La3 Sb1 Si1 in Cmmm, #65 by r2SCAN+rVV10 -> E_f -0.98 eV/atom
Ba3 Fe2 In1 O9 in P-3m1, #164 by r2SCAN+U -> calculated full band gap of the gapped spin channel 1.84 eV
Eu1 Ge4 In2 Ir4 in I-42m, #121 by r2SCAN meta-GGA -> elastic stiffness C11 264 GPa, elastic stiffness C12 63.7 GPa, elastic stiffness C13 110 GPa, elastic stiffness C33 247 GPa, elastic stiffness C44 97.0 GPa, elastic stiffness C66 63.0 GPa
As1 I2 Sb1 Sr4 in P2/m, #10 by r2SCAN+rVV10 -> average volume of strontium atoms by Bader partitioning 21.5 Å³, average volume of antimony atoms by Bader partitioning 55.5 Å³, average volume of arsenic atoms by Bader partitioning 48.5 Å³, average volume of iodine atoms by Bader partitioning 54.5 Å³
Fe1 Pd2 V1 in P4/mmm, #123 by r2SCAN meta-GGA -> V_zz at the V nucleus -1.47 ×10²¹ V/m², η_Q(V) 0.00, absolute value of the nuclear quadrupole coupling constant of vanadium 1.84 MHz, highest V NQR frequency 0.395 MHz, V_zz at the Fe nucleus 1.57 ×10²¹ V/m², η_Q(Fe) 0.00
Mo2 Nb2 Ta3 in R-3m, #166 by r2SCAN meta-GGA -> reflectivity (450 nm) 55 %, reflectivity (550 nm) 56 %, reflectivity (633 nm) 58 %, reflectivity (650 nm) 58 %
Al4 C5 Ta2 in R-3m, #166 by r2SCAN meta-GGA -> width of the photon-energy range with hyperbolic dispersion 0.97 eV, average interband contribution to Im(ε) in the 800–2500 nm range 9.5
Ca3Pa2PuP6 in C2/m by r2SCAN meta-GGA -> abs(m_spin) on Pa (SOC) 0.19 μ_B, abs(m_spin) on Pu (SOC) 4.53 μ_B, total m_s (with SOC) 5.47 μB per formula unit
ScAs3S6 in P21/m by r2SCAN+rVV10 shifted to the HSE06 gap -> refractive index at 589 nm for light polarized at 33° to a 3.23, refractive index n_b at 589 nm 4.00, refractive index at 589 nm at 45° to the c axis 4.04
Bi2 Ca5 Ge1 in Pnma, #62 by r2SCAN+rVV10 -> absolute value of the nuclear quadrupole coupling constant of bismuth 113 MHz, highest Bi NQR frequency 17.9 MHz
FeAsSe in P21 by r2SCAN meta-GGA -> bulk modulus 134 GPa
Mn3 Ni1 Zr2 in R-3m, #166 by r2SCAN meta-GGA (remark: metallic, and in good metals electrons carry most of the heat) -> K/G 1.32, longitudinal elastic wave velocity (v_l) 5.58 km/s, shear wave velocity 3.43 km/s, Debye sound velocity v_D 3.78 km/s, Debye temperature 447 K, lower limit of lattice thermal conductivity 1.1 W/m·K
AlAsO4 in P3121 by r2SCAN meta-GGA -> absolute value of the nuclear quadrupole coupling constant of arsenic 10.3 MHz, highest As NQR frequency 5.74 MHz
Ca2 Ge4 Pd3 Zn1 in P-4m2, #115 by r2SCAN meta-GGA -> average volume of calcium atoms by Bader partitioning 14.0 Å³, average volume of palladium atoms by Bader partitioning 21.9 Å³, average volume of zinc atoms by Bader partitioning 15.6 Å³, average volume of germanium atoms by Bader partitioning 19.7 Å³
Ga2 Ge2 La1 in I4/mmm, #139 by r2SCAN meta-GGA -> volume-normalised absorption cross-section of a small spherical particle in water over 400–700 nm 10 μm²/μm³, volume-normalised absorption cross-section of a small spherical particle in water over 700–1350 nm 3.0 μm²/μm³
Co1 Cs2 Fe1 S4 in Fddd, #70 by r2SCAN+rVV10 -> nearest-neighbour bond length d(Co–S) 2.20 Å, nearest-neighbour bond length d(Fe–S) 2.22 Å, nearest-neighbour bond length d(Cs–S) 3.53 Å
F6 Hg2 Ru1 in C2/m, #12 by r2SCAN+rVV10 -> maximum sphere-projected spin moment 1.46 μ_B
Ac1 Ba2 Ir1 O6 in C2/m, #12 by r2SCAN meta-GGA -> Ir 5d electron count per atom (filled states) 6.2, centroid of the occupied Ir 5d PDOS (E_VBM = 0) -4.57 eV, O 2p electron count per atom (filled states) 4.9, centroid of the occupied O 2p PDOS (E_VBM = 0) -3.39 eV
Na2AsS2 in C2/m by r2SCAN meta-GGA -> ⟨q_Bader⟩(Na) 0.86 e, ⟨q_Bader⟩(As) 0.46 e, ⟨q_Bader⟩(S) -1.09 e
C10H18CaCl2N2O4 in P21/c by r2SCAN+rVV10 -> elastic stiffness C46 -0.7 GPa
O1 Zn2 Zr3 in P4_132, #213 by r2SCAN meta-GGA -> plasma energy ħω_p 2.35 eV, RMS Fermi velocity 2.25 ×10⁵ m/s, ρ_0λ product 21.1 ×10⁻¹⁶ Ω m², current spin polarization 23 %
ordered Sr0.5Ca0.5CdO2 in Cmmm, #65 by r2SCAN meta-GGA -> n-type DOS effective mass 0.19 m₀, N_c at 300 K 2.1e+18 cm⁻³, gap to the next-higher conduction band 4.01 eV, hole effective mass m_h* 0.95 m₀, effective hole mass for density of states calculations 3.0 m₀, valence-band effective DOS at 300 K 1.3e+20 cm⁻³
H1 Sn1 Ti3 in Pm-3m, #221 by r2SCAN meta-GGA -> average volume of titanium atoms by Bader partitioning 12.7 Å³, average volume of tin atoms by Bader partitioning 28.2 Å³, average volume of hydrogen atoms by Bader partitioning 6.0 Å³
Rh3 Sn2 Y1 in P6/mmm, #191 by r2SCAN meta-GGA -> width of the photon-energy range with hyperbolic dispersion 0.00 eV, average interband contribution to Im(ε) in the 800–2500 nm range 31